Computed values

Au incorporated on the Hg sublattice (Au_Hg) in orthorhombic CsHg2InSe4 in I222, No. 23 (1 out of 8) was studied in r2SCAN meta-GGA, where its total spin moment ms of the cell equals 1 μB and its max. atomic spin moment ms equals 0.213 μB.

A neutral vacancy on the P sublattice (V_P) (next to 2 Ga and 2 In) in orthorhombic InGa3P2As2 in Pmm2, No. 25 (supercell size: 32 atoms) was studied in GGA-PBEsol (remark: doubtful: two programs disagree under PBEsol), where its total spin moment ms of the cell equals 0.487 μB.

A neutral vacancy on the Be sublattice (V_Be) in hexagonal BeO in P6_3/m, No. 176 (supercell size: 36 atoms) was studied in GGA-PBEsol, where its total spin moment ms of the cell equals 2 μB and its max. atomic spin moment ms equals 0.376 μB.

A neutral vacancy on the Tl sublattice (V_Tl) in monoclinic RbTlS in C2/m, No. 12 (supercell size: 36 atoms) was studied in vdW-DF-cx, where its total spin moment ms of the cell equals 0.920 μB and its max. atomic spin moment ms equals 0.094 μB.

P incorporated on the O sublattice (P_O) (site 4 of 4) in monoclinic SrAl4O7 in C2/c, No. 15 (1 out of 14) was studied in GGA-PBEsol, where its total spin moment ms of the cell equals 1 μB and its max. atomic spin moment ms equals 0.367 μB.

A neutral Fe vacancy in Cu2FeSnS4 in P-42m (32-atom cell) was studied in HSEsol, where its total spin moment ms of the cell equals 5.525 μB and its max. atomic spin moment ms equals 3.782 μB.

Sn substituting for Zn (6-fold site) in Zn2TiO4 in P4322 (1 in 8) was studied in AK13, where its total spin moment ms of the cell equals 2 μB and its max. atomic spin moment ms equals 0.875 μB.

Cd incorporated on the La sublattice (Cd_La) in monoclinic La2W3O12 in C2/c, No. 15 (1 out of 4) was studied in MN15-L, where its total spin moment ms of the cell equals 1 μB and its max. atomic spin moment ms equals 0.617 μB.

H incorporated on the O sublattice (H_O) (site 1 of 4) in orthorhombic Mg2SiO4 in Cmc2_1, No. 36 (1 out of 24) was studied in r2SCAN+D3(BJ), where its total spin moment ms of the cell equals 1 μB and its max. atomic spin moment ms equals 0.086 μB.

Within GGA-PBEsol, a neutral Cl vacancy in CuIn2Se3Cl in P1 (35-atom cell) (remark: doubtful) is found to have a total spin moment ms of the cell of 0.490 μB and a max. atomic spin moment ms of 0.070 μB.

V substituting for Sn in CdSnO3 in Pnma (1 in 8) was studied in GGA-PBEsol, where its total spin moment ms of the cell equals 0.926 μB and its max. atomic spin moment ms equals 0.767 μB.

Sn incorporated on the Bi sublattice (Sn_Bi) in a sheet of MgBi2Te4 (1 out of 8) was studied in GGA-PBEsol (remark: doubtful: the moment doesn't fit the electron count, so bands are partly filled on this k-mesh), where its total spin moment ms of the cell equals 0.554 μB and its max. atomic spin moment ms equals 0.074 μB.

Within r2SCAN+rVV10, Bi incorporated on the S sublattice (Bi_S) (next to 3 Cd and 1 Mg) in monoclinic Mg2Cd3HgS6 in Cm, No. 8 (1 out of 18) is found to have a total spin moment ms of the cell of 1 μB and a max. atomic spin moment ms of 0.300 μB.

Within r2SCAN meta-GGA, a neutral vacancy on the F sublattice (V_F) in triclinic AgNiSO4F in P-1, No. 2 (supercell size: 32 atoms) (remark: doubtful: two programs disagree under PBEsol) is found to have a total spin moment ms of the cell of 1 μB.

Within PBEsol+SOC, Ru substituting for V in tetragonal LaVO4 in I41/amd (1 in 6) is found to have a total spin moment ms of the cell of 0.987 μB, a max. atomic spin moment ms of 0.595 μB and a magnitude of the largest atomic orbital magnetic moment of 0.002 μB.

Within TM, a neutral vacancy on the Co sublattice (V_Co) in orthorhombic Ca2CoCuN2 in Pmmm, No. 47 (supercell size: 24 atoms) is found to have a total spin moment ms of the cell of 1.015 μB and a max. atomic spin moment ms of 1.292 μB.

Within r2SCAN meta-GGA, a neutral Li-on-Si antisite defect (Li_Si) in orthorhombic Li2SiO3 in Cmc2_1, No. 36 (supercell size: 36 atoms) is found to have a total spin moment ms of the cell of 3 μB and a max. atomic spin moment ms of 1.071 μB.

Within r2SCAN+rVV10, Mn substituting for Ag in AgInSe2 in R-3m (14.3% Mn) (remark: doubtful: the moment doesn't fit the electron count, so bands are partly filled on this k-mesh) is found to have a total spin moment ms of the cell of 5.027 μB and a max. atomic spin moment ms of 4.545 μB.

Fe incorporated on the Sb sublattice (Fe_Sb) in tetradymite-type Sb2SeTe2 (1 out of 14) was studied in r2SCAN meta-GGA, where its total spin moment ms of the cell equals 5 μB and its max. atomic spin moment ms equals 3.695 μB.

Vanadium incorporated on the Si sublattice in monoclinic Cu2SiS3 (1 out of 6) was studied in r2SCAN meta-GGA, where its total spin moment ms of the cell equals 1 μB and its max. atomic spin moment ms equals 1.312 μB.

Vanadium incorporated on the Hf sublattice in monoclinic Hf2MoO6 in C2/m, No. 12 (with 12.5% vanadium) was studied in PBEsol+U, where its total spin moment ms of the cell equals 9 μB and its max. atomic spin moment ms equals 1.949 μB.

Within r2SCAN meta-GGA, a neutral vacancy on the Cu sublattice (V_Cu) in monoclinic CuAuF5 in C2/c, No. 15 (supercell size: 28 atoms) is found to have a total spin moment ms of the cell of 1 μB and a max. atomic spin moment ms of 0.794 μB.

Pt incorporated on the Ag sublattice (Pt_Ag) in orthorhombic Rb2AgBr3 in Pnma, No. 62 (1 out of 8) was studied in GGA-PBEsol, where its total spin moment ms of the cell equals 1 μB and its max. atomic spin moment ms equals 0.570 μB.

A neutral vacancy on the P sublattice (V_P) (next to 1 Al and 3 In) in monoclinic In4Ga3AlP8 in Cm, No. 8 (supercell size: 32 atoms) was studied in r2SCAN meta-GGA (remark: doubtful: the moment doesn't fit the electron count, so bands are partly filled on this k-mesh), where its total spin moment ms of the cell equals 0.778 μB and its max. atomic spin moment ms equals 0.075 μB.